Computed values

DFT-r2SCAN run on Hf6C2N3 in P-31m, Co in dilute solid solution finished: heat of solution of Co = 1.66 eV, heat of solution of Co at saturation = 2.48 eV, change of volume by one atom of Co = 11.0 Å³
DFT-r2SCAN run on Pt2Si3 in P63/mmc, Co in dilute solid solution finished: heat of solution of Co = -0.98 eV, heat of solution of Co at saturation = 0.26 eV, change of volume by one atom of Co = -7.9 Å³, binding energy of Co with a vacancy = -0.42 eV